{"formula": "trigonal Li₂ZnV₃O₈", "sg": "P31c", "xc": "PBE+U", "maximum spin magnetic moment on a single atom [μB]": 1.030}
{"formula": "trigonal PdSTe", "sg": "P3m1", "case": "constrained to the HfSTe lattice", "xc": "PBE+D3(BJ)", "⟨dNN⟩ [Å]": 2.524, "average nearest-neighbor distance at the 3-coordinate Pd site [Å]": 2.468}